monoclinic Cd5ZnS3Te3 in Cm, neutral S-on-Te antisite (S_Te) (site 3 of 3), 36-atom cell, from the pure elements
functional: LDA
remark: doubtful: it includes the strain energy of another functional's geometry
defect formation enthalpy ΔHf: -0.27 eV

tetragonal Sr5Cu2O8 in I4/mmm, neutral N interstitial (N_i), 45-atom cell, from the pure elements
functional: PET-OMat-S (machine-learned potential)
defect formation enthalpy ΔHf: 2.50 eV

triclinic Ag4Al3 in P1, neutral vacancy on the Ag sublattice (V_Ag) (site 3 of 4), 28-atom cell, Al-rich
functional: GGA-PBEsol
defect formation enthalpy ΔHf: 0.64 eV

monoclinic Sr2PdGe2 in C2/m, neutral vacancy on the Sr sublattice (V_Sr) (11-fold site), 30-atom cell, from the pure elements
functional: r²SCAN
defect formation enthalpy ΔHf: 3.63 eV

orthorhombic Ca2ScPt4Si3 in C222, neutral O interstitial (O_i), 30-atom cell, from the pure elements
functional: MS0
remark: doubtful: it includes the strain energy of another functional's geometry
defect formation enthalpy ΔHf: -3.12 eV

monoclinic InAl7PAs7 in Cm, neutral vacancy on the Al sublattice (V_Al) (site 1 of 5), 32-atom cell, from the pure elements
functional: SCAN
remark: doubtful: it includes the strain energy of another functional's geometry
defect formation enthalpy ΔHf: 4.31 eV

cubic Fe14CoPt in Pm-3m, neutral Pt-on-Fe antisite (Pt_Fe) (site 3 of 3), 32-atom cell, from the pure elements
functional: N12
remark: doubtful: it includes the strain energy of another functional's geometry
defect formation enthalpy ΔHf: -0.37 eV

monoclinic Ca3Au2Zn9 in C2/m, neutral vacancy on the Zn sublattice (V_Zn) (9-fold site), 28-atom cell, from the pure elements
functional: r2SCAN+SOC
remark: doubtful: it includes the strain energy of another functional's geometry
defect formation enthalpy ΔHf: 0.78 eV

triclinic AuCu5Sn5Bi in P1, neutral Au self-interstitial (Au_i), 24-atom cell, from the pure elements
functional: r2SCAN+SOC
remark: doubtful: it includes the strain energy of another functional's geometry
defect formation enthalpy ΔHf: 0.54 eV

rhombohedral Ag2PbSnCl6 in R3, neutral vacancy on the Ag sublattice (V_Ag) (site 1 of 2), 30-atom cell, from the pure elements
functional: PET-OMat-S (machine-learned potential)
defect formation enthalpy ΔHf: 0.34 eV

monoclinic In4Al3P5Sb2 in Cm, neutral vacancy on the Al sublattice (V_Al) (site 3 of 3), 42-atom cell, from the pure elements
functional: GGA-PBEsol
remark: doubtful
defect formation enthalpy ΔHf: 2.83 eV

tetragonal MgIn4Ga4 in I4/mmm, neutral H interstitial (H_i), 27-atom cell, from the pure elements
functional: LDA
remark: doubtful: it includes the strain energy of another functional's geometry
defect formation enthalpy ΔHf: 0.87 eV

tetragonal MgNi4P2 in P42/mnm, neutral P-on-Ni antisite (P_Ni), 28-atom cell, from the pure elements
functional: GGA-PBEsol
defect formation enthalpy ΔHf: 1.44 eV

trigonal Pb6SSe2Te3 in P3m1, neutral vacancy on the Pb sublattice (V_Pb) (site 4 of 6), 36-atom cell, from the pure elements
functional: optB86b-vdW
remark: doubtful: it includes the strain energy of another functional's geometry
defect formation enthalpy ΔHf: 2.20 eV

monoclinic Pd2Te3Se in P21, neutral vacancy on the Pd sublattice (V_Pd) (next to 1 Se and 5 Te), 24-atom cell, from the pure elements
functional: rev-vdW-DF2
remark: doubtful: it includes the strain energy of another functional's geometry
defect formation enthalpy ΔHf: 0.91 eV

cubic HfZrRuRh in F-43m, neutral vacancy on the Hf sublattice (V_Hf), 32-atom cell, from the pure elements
functional: r2SCAN+SOC
remark: doubtful: it includes the strain energy of another functional's geometry
defect formation enthalpy ΔHf: 2.21 eV

cubic RbK₂Bi in Fm3̄m, neutral rubidium-on-potassium antisite, 32 atoms per supercell, pure elements as reference
functional: GGA-PBEsol
defect formation enthalpy ΔHf: 0.11 eV

Zn7S5Se2 in Imm2, neutral S vacancy (site 3 of 3), 28-atom cell, from the pure elements
functional: GGA-PBEsol
defect formation enthalpy ΔHf: 3.66 eV

trigonal In3AlN2P2 in P3m1, neutral Al-on-P antisite (Al_P) (next to 4 In), 32-atom cell, from the pure elements
functional: optB88-vdW
remark: doubtful: it includes the strain energy of another functional's geometry
defect formation enthalpy ΔHf: 1.58 eV

tetragonal LaZr2Ga2 in I4/mmm, neutral La self-interstitial (La_i), 25-atom cell, from the pure elements
functional: r2SCAN+SOC
remark: doubtful: it includes the strain energy of another functional's geometry
defect formation enthalpy ΔHf: 2.87 eV

Y4AsSe3 in Cmmm, neutral Se vacancy (site 2 of 2), 32-atom cell, from the pure elements
functional: GGA-PBEsol
defect formation enthalpy ΔHf: 4.05 eV

Ge3Sb2SeTe5 in Cm, neutral Ge-on-Te antisite (site 1 of 5), 33-atom cell, from the pure elements
functional: r2SCAN+rVV10
defect formation enthalpy ΔHf: 0.96 eV

Ti5NbRu6 in Immm, neutral Ti-on-Ru antisite (next to 1 Nb and 7 Ti), 24-atom cell, from the pure elements
functional: r2SCAN+D3(BJ)
defect formation enthalpy ΔHf: 1.49 eV

monoclinic Zr4NbCN4 in Cm, neutral C self-interstitial (C_i), 30-atom cell, from the pure elements
functional: HSE
remark: doubtful: it includes the strain energy of another functional's geometry
defect formation enthalpy ΔHf: 4.07 eV